- Cu2 Ga1 Sr1(0001) surface (R-3m, no. 166): r2SCAN+rVV10 surface energy σ 1.00 J/m2
- Hf6 Mo11 O48 Os1 (Cm, no. 8): r2SCAN+rVV10 incompressibility 36 GPa